According to GGA-PBE, In3Al2As2Sb3 (space group R3m) (+1% biaxial strain in the (0001) plane) has a volume of 32 Å³ per atom.

According to PET-MAD-S 1.6 (machine-learned potential), CsW3Cl9 (space group P-3, No. 147) (-0.8% isotropic strain within the (0001) plane) has a volume of 26 Å³ per atom.

According to PET-OMat-S (machine-learned potential), SbGaAsN (space group I212121, No. 24) has a volume of 20 Å³ per atom.

According to r²SCAN, MgAl2SnO6 (space group R32) has a volume of 10 Å³ per atom.

According to r²SCAN, Zr4Co7Ge6 (space group Im-3m, No. 229) (+0.5% uniaxial strain parallel to [001]) has a volume of 14 Å³ per atom.

At the GGA-PBE level, Ba2BiNbO6 (space group P4/mmm) shows a volume of 16 Å³ per atom.

At the PET-MAD-S 1.6 (machine-learned potential) level, WMo2C3 (space group P-6m2, No. 187) shows a volume of 10 Å³ per atom.

At the EAM (force field) level, AuAg (space group Pmmn, No. 59) shows a volume of 17 Å³ per atom.